DFT results

AlGa$_{3}$N$_{2}$As$_{2}$ [Fmm2]; SevenNet-0 (machine-learned potential); excess enthalpy over a mechanical mixture of P-4m2 Ga$_{2}$NAs and P-4m2 Al$_{2}$NAs: -4.891 meV/atom